Computed values

Ir2Cr (space group C2/m, no. 12) by DFT (r2SCAN) → net magnetic moment μ 0.00 μB per atom
RhIrBaO6 (space group P312, no. 149), -1% uniaxial strain along [0001] by DFT (r2SCAN) → lattice parameter a 5.282 Å, cell parameter along the c axis 5.510 Å, density 6.590 g/cm^3, average distance from each atom to its closest neighbor 2.015 Å, shortest Ir nearest-neighbour distance 1.928 Å, maximum first-shell bond length around iridium 1.928 Å